Calculated properties

r2SCAN run on orthorhombic VCo5Ni6 in Immm finished: free-carrier plasma frequency = 3.57 eV, Fermi-surface rms average of v_F = 2.80 ×10⁵ m/s, ρλ = 13.0 ×10⁻¹⁶ Ω m², minimum plasma frequency = 3.32 eV, largest intraband plasma frequency = 4.03 eV, electrical resistivity times electron mean free path (ρ·λ) for transport along the best axis = 10.7 ×10⁻¹⁶ Ω m²
r2SCAN run on hexagonal Sc3IrAl3Si2 in P-62m finished: elastic constant C11 = 218 GPa, elastic constant C12 = 59.2 GPa, elastic constant C13 = 74.6 GPa, elastic constant C33 = 234 GPa, elastic constant C44 = 109 GPa